formula & symmetry & case & functional & result \\
\hline
KNaTiO3 & C2/c & - & PET-OMAD-S (machine-learned potential) & volume per atom 14 Å^3/atom \\
Lu2SiGe & Pmn2_1, No. 31 & - & SevenNet-l3i5 (machine-learned potential) & frequency of the lowest Γ-point optical mode (negative values denote imaginary frequencies) 67.85 cm-1 \\
In2SbBi & R3m, No. 160 & - & WC & calculated bandgap 0.0 eV \\
Mo2SSe3 & P3m1, No. 156 & +2% biaxial strain parallel to (0001) & rSCAN & hole effective mass (harmonic mean over directions) 0.778 mₑ \\